Calculated properties

At the LDA level, Hf0.5Zr0.5O2:Cd (Pca2₁, 3.12% cation-site substitution, 1.56% of O sites vacant for charge balance) (zero stress, single Zr16Hf15CdO63 SQS, lowest-energy unconstrained switching path found, 32 f.u. reversed) (remark: not checked against measurements) shows a transition-state energy for polarization switching, relative to the initial polar state of 39.1 meV per formula unit.